Calculations on gaseous SeCl(NHMe)⁻ (doublet, in loosely held pieces, anion of: chloro(methylamido)selenium) with ωB97X-D3(BJ) yield a distance between Se and Cl of 4.589 angstrom and a distance between Se and N of 1.764 angstrom.
With ωB97X-D3(BJ), we obtain for gaseous SeCl4⁻ (doublet, anion of: selenium tetrachloride) a centre-to-ligand Se–Cl distance of 2.335 angstrom, a smallest angle subtended at selenium by two bonded chlorine atoms of 89 degrees and a maximum Cl-Se-Cl angle of 162 degrees.
With PBE0-D3(BJ), we obtain for gaseous SeCl(OiPr) a r(Se-Cl) between the central atom and the ligand of 2.171 angstrom, a r(Se-O) between the central atom and the ligand of 1.760 angstrom, an IAO charge on the central Se of 0.53 e and a q_Bader(Se), central atom of 0.82 e.
Calculations on gaseous SeCl(SMe) (name: chloro(methanethiolato)selenium) with ωB97X-D3(BJ) yield a distance between Se and Cl of 2.178 angstrom, a distance between Se and S of 2.130 angstrom and a Cl–Se–S angle of 102 degrees.
With ωB97X-D3(BJ), we obtain for gaseous SeCl(OiPr)⁻ (doublet, anion of: chloro(isopropoxo)selenium) a distance between Se and Cl of 2.622 angstrom, a distance between Se and O of 1.871 angstrom and a Cl–Se–O angle of 161 degrees.
Calculations on gaseous SeCl(NH2) with PBE0-D3(BJ) yield a r(Se-Cl) between the central atom and the ligand of 2.202 angstrom, a r(Se-N) between the central atom and the ligand of 1.783 angstrom, an IAO charge on the central Se of 0.44 e and a q_Bader(Se), central atom of 0.72 e.
With PBE0-D3(BJ), we obtain for gaseous SeCl(NEtMe) a r(Se-Cl) between the central atom and the ligand of 2.226 angstrom, a r(Se-N) between the central atom and the ligand of 1.780 angstrom, an IAO charge on the central Se of 0.41 e and a q_Bader(Se), central atom of 0.69 e.